Calculated properties

crystal, functional, E_rel (start = 0) [eV]
"Si: silicon with 2 Cu and 1 Si added, structure a09a29", PBEsol, 1.05
"HfO2: monoclinic HfO2 with 1 Ag, 1 C, 1 O and 1 H added, in charge state +2, structure 6d0364", r2SCAN, 0.52
"SiO2: α-quartz with 1 F, 1 N and 3 H added, in charge state −1, structure 7db848", PBEsol, 0.06
"GaN: GaN with 1 C, 1 Ga and 1 O added, and 2 N removed, in charge state +1, structure 4f2deb", PBEsol, -0.04